Computed values

optB86b-vdW gives Y3AsS2 (P-3m1) a density of states within about 0.4 eV of the Fermi level of 0.386 states/eV per atom.